With SevenNet-l3i5 (machine-learned potential), we obtain for NaAgPdH4 [P42/mmc] (remark: doubtful: it relaxed to a cell whose proportions differ from the given one's by over 8%) an average volume per atom of 11.9 A^3/atom.
With PBEsol, we obtain for AgNaO [P4/mmm] (2.5 GPa) a lattice parameter a of 3.301 Å, a c lattice constant of 4.044 Å, a ρ of 5.535 g/cm3, a mean nearest-neighbour (NN) spacing of 2.126 Å and a ⟨d_NN⟩ (Na site, 4-fold coordination) of 2.334 Å.
Calculations on Al5Co2MnPtAu [Pm] (in the Al5Co2MnPtNi lattice) with LDA yield a net magnetization of 0.13 μ_B/atom.
Calculations on Sc2NbO5 [Cmc21] with MACE-MPA-0 (machine-learned potential) yield an average volume per atom of 13.4 A^3/atom.
Calculations on CoPtGeSi [P4mm] with PET-OMat-S (machine-learned potential) yield a softest optical mode frequency at q = 0 (negative if unstable) of 119.6 1/cm.
With r²SCAN+D4, we obtain for InGaAl4As6 [C222] ((001)-plane biaxial strain: +2.4%) an average volume per atom of 24.0 A^3/atom.
With PET-MAD-S 1.6 (machine-learned potential), we obtain for titanium monosilicide (TiSi) [Cmmm] an average volume per atom of 14.5 A^3/atom.
Calculations on FePdCo2 [P4/mmm] with PET-OMat-S (machine-learned potential) yield a softest optical mode frequency at q = 0 (negative if unstable) of 120.0 1/cm.